Computed values

Within r2SCAN+rVV10, a surface O atom (bonded to 2 Al, and to Al of the adsorbate; accepting an H bond from O; level with the adsorbate-free surface's top heavy atom) beside the adsorbed product of the step O-AlMe2* + O3 → O-AlMe(OOOMe)* (earlier: AlMe3 monomer binds at O-H and loses Me as CH4) on hydroxylated α-Al₂O₃(0001) (15.3 bridging OH/nm²) (coverage 0.73 per nm²) (remark: the product may have lower forms) is found to have a min. O-Al bond distance of 1.79 Å, a distance from O to its farthest bonded Al neighbor of 1.91 Å, a d(O–Al_ads) of 1.77 Å and a H···acceptor distance of the hydrogen bond accepted from O of 2.16 Å.